Compound; Space group; Case; Method; Result
Rh5AgGa4; P4/mmm; -; DFT (r2SCAN); "interband ε2 (0.5 eV) 43; interband ε2 (0.75 eV) 28; interband ε2 (1 eV) 27; interband ε2 (1.25 eV) 27; interband ε2 (1.5 eV) 22; interband ε2 (2 eV) 16"
pseudo-hollandite RbCr5Se8; -; -; DFT (r2SCAN); "electron density of states mass 1.9 m_e; effective density of conduction states at 300 K 6.6e+19 per cm³; distance to the next conduction band of its spin 0.12 eV; distance to the conduction bottom of the other spin 0.73 eV; hole mass 1.4 m_e; hole density of states mass 2.0 m_e"
Sc6Rh5Pt; Cmmm, orthorhombic; -; DFT (r2SCAN); "wavelength (dip in reflectance) 430 nm; reflectance (dip in reflectance) 27 %"
HfZrTi; P-6m2, hexagonal; -; DFT (r2SCAN); "resistivity times mean free path along worst axis 17.3 ×10⁻¹⁶ Ω m²; spin polarisation of current 1 %"
Ca2MgNi4Ge3; P-4m2, tetragonal; -; DFT (r2SCAN); "interband ε2 (0.5 eV) 74; interband ε2 (0.75 eV) 40; interband ε2 (1 eV) 28; interband ε2 (1.25 eV) 20; interband ε2 (1.5 eV) 16; interband ε2 (2 eV) 12"
Ca2CrNbO6; P2_1/c, monoclinic; -; r²SCAN+U; "largest spin moment within a sphere 2.39 μB; mean spin splitting in the top 1 eV of filled states 0.012 eV; mean spin splitting in the bottom 1 eV of empty states 0.020 eV"
Tl3U2VSe6; C2/m, monoclinic; -; r²SCAN+rVV10; "electrons per atom (filled shells, Tl 6s) 1.9; band centre from the valence band top (filled shells, Tl 6s) -5.57 eV; electrons per atom (filled shells, Tl 6p) 0.9; electrons per atom (filled shells, U 6d) 2.2; electrons per atom (filled shells, U 5f) 3.0; band centre from the valence band top (filled shells, U 5f) -0.74 eV"
NbCo2B2; I4/mmm, tetragonal; -; DFT (r2SCAN); "mean Bader basin volume (Nb) 11.6 Å³; mean Bader basin volume (Co) 9.8 Å³; mean Bader basin volume (B) 8.3 Å³"
AgInS2 (silver indium sulfide); P3m1, trigonal; -; r²SCAN+rVV10; "sunlight absorbed by an opaque piece 79 %; daylight through a 10 nm film 77 %; width of hyperbolic range 0.00 eV; mean interband ε2 from 800 to 2500 nm 2.3"
Y2RuSn; P4/mmm; -; DFT (r2SCAN); bulk modulus 80 GPa
Ca4HgSn2; R-3m, rhombohedral; -; DFT (r2SCAN); "electrons per atom (filled shells, Hg 5d) 10; band centre from the Fermi level (filled shells, Hg 5d) -7.95 eV; electrons per atom (filled shells, Sn 5s) 1.7; band centre from the Fermi level (filled shells, Sn 5s) -7.16 eV; electrons per atom (filled shells, Sn 5p) 4.4; band centre from the Fermi level (filled shells, Sn 5p) -1.63 eV"
BaRhPdSb2; P4/nmm, tetragonal; Sb-121 Moessbauer spectrometry; DFT (r2SCAN); mean isomer shift against InSb 0.91 mm/s
TlAsBr3; C2/m, monoclinic; -; r²SCAN+rVV10; "energy above hull 74 meV/atom; cohesive energy 2.54 eV/atom; density 4.74 g/cm³; formation energy with spin-orbit coupling -0.534 eV/atom"
ScZr2Rh5; Pbam, orthorhombic; -; DFT (r2SCAN); formation energy -0.9 eV/atom
TiNbGe; I4/mmm; -; DFT (r2SCAN); "interband ε2 (3 eV) 14; interband ε2 (5 eV) 9.8"
Fr2AmF6; P-3m1, trigonal; -; hybrid DFT (HSE06); calculated band gap 3.4 eV